DFT results

crystal & space group & functional & result \\
\hline
CaZnHf2N4 & Cm & r2SCAN & energy of formation -1.49 eV per atom \\
LaVO3 & Pnma & r2SCAN & shear modulus 87 GPa; Young's modulus 223 GPa \\
LiNi3O6 & No. 12 & r2SCAN+U+rVV10 & bulk modulus 88 GPa \\
Ta2Ni8Cu2Zn5Al3 & No. 166 & r2SCAN & energy of formation -0.34 eV per atom \\
Ni3Ti5Cl24 & No. 162 & r2SCAN+U+rVV10 & bulk modulus 16 GPa \\
Mn2F5 & P-1 & r2SCAN+U & net moment 0.00 μB per atom \\
Ba3Sm4O9 & No. 12 & r2SCANh & density 6.92 g/cm³; energy above competing phases 60 meV/atom \\
ScGaTe2Se & No. 62 & r2SCAN+rVV10 & density 5.20 g/cm³; energy above competing phases 22 meV/atom; cohesive energy 4.06 eV/atom \\
Sc3ZrN4 & No. 194 & r2SCAN & largest atomic moment 0.21 μB; magnetisation 0.00 T; size of the spin polarisation at Fermi level 0.00 %; lead of parallel spins over the best other order -7 meV per magnetic atom \\
Fe2O(PO4) & No. 109 & r2SCAN+U & largest altermagnetic splitting 0.56 eV; mean altermagnetic splitting 0.209 eV; lead of the best altermagnetic order over the best other 24.1 meV per magnetic atom \\
Mg2Cr2S5 & No. 25 & r2SCAN+rVV10 & energy of formation -1.33 eV per atom \\
Ti4B2N & No. 11 & r2SCAN & shear modulus 144 GPa; Young's modulus 346 GPa \\
LiAlGeSe4 & No. 82 & HSEsol & theoretical band gap 2.77 eV \\
Sr3VO5 & No. 122 & r2SCAN+U & energy of formation -3.00 eV per atom \\
TiVNO7 & No. 33 & r2SCAN+rVV10 & net moment 0.00 μB per atom \\
Sc3TiMnP5 & P-6m2 & r2SCAN+rVV10 & largest atomic moment 3.40 μB; size of the spin polarisation at Fermi level 4 % \\